formula  space group  system  functional  remark  result  measured
Ga2AlAs3  Imm2  (010) slab, 6.1 Å slab  PBE+D3  -  electron affinity 4.8 eV  -
Ga6P3Sb2As  P1  Cd substituting for Ga (site 1 of 3), 1 in 18  r²SCAN  -  lattice constant a 5.712 Å; lattice constant b 7.025 Å; lattice constant c 8.116 Å; mean distance from the doped site to its 4 nearest neighbours 2.622 Å; change in volume per atom 0.893 %  -
rock salt lithium hydride  -  (110) slab, 4.2 Å slab  GGA-PBEsol  -  ionization energy 3.9 eV  -
B20 RhSi  P213  Sb substituting for Si, 1 in 16  GGA-PBE  doubtful  substitution energy 1.9 eV  -
MoPt  Pmma  (100) surface, 4.5 Å film  WC  -  density of states within about 0.2 eV of the Fermi level 1.248 states/eV per atom  -
Sn3S2Se4  C2/m  sheet, 1 layer  r²SCAN+D3(BJ)  -  formation energy -0.4 eV/atom  -
TiS  P63/mmc  (10-10) surface, 5.6 Å film  GGA-PBEsol  -  work function 3.9 eV  -
CdPSe3  R-3  nanosheet, 2-layer slab  PBEsol+D3  -  electron affinity 4.4 eV  -
LaIrSi3  I4mm  (100) slab, 6.4 Å slab  GGA-PBEsol  -  density of states within about 0.2 eV of the Fermi level 0.375 states/eV per atom  -
MgGe2Br6  P-3m1  Vac_{Br}[0] (site 2 of 3), 36-atom host supercell  rVV10  doubtful: the moment doesn't fit the electron count, so bands are partly filled on this k-mesh  calculated widest gap near the Fermi level 1.128 eV; calculated gap between filled and empty levels 0.000 eV  -
ferroelectric lithium metaniobate  -  (11-20) slab, 7.8 Å slab  GGA-PBE  -  mean distance to the nearest neighbour 1.877 Å; distance between the film's outermost nuclei 8.144 Å; shortest distance between two atoms 1.765 Å  -
MnP-type nickel monosilicide  -  (001) slab, 5.6 Å slab  GGA-PBE  -  surface energy 1.9 J/m2  -
FeCoB  Fmmm  (110) surface, 7.1 Å film  GGA-PBEsol  -  mean distance to the nearest neighbour 2.024 Å; distance between the film's outermost nuclei 6.340 Å; shortest distance between two atoms 1.933 Å  -
SnGeSi4  Imm2  (010) slab, slab thickness 8.0 Å, H-passivated  LDA  -  ionization energy 4.4 eV  -
defect chalcopyrite cadmium selenogallate  I-4  -  GGA-PBEsol  -  static dielectric constant 11  static permittivity = 8.2 (along c)
MgCdZnS3  P3m1  -  GGA-PBE  -  lattice constant a 4.014 Å; lattice constant c 19.76 Å  -